Calculated properties

- Si, substitutional carbon next to the nitrogen interstitial, charge -1, Cs symmetry, local vibrational mode: the 5th highest of 5: r²SCAN harmonic vibrational frequency 580 cm-1, harmonic frequency with ¹³C substituted for ¹²C at the defect C atom 563 cm-1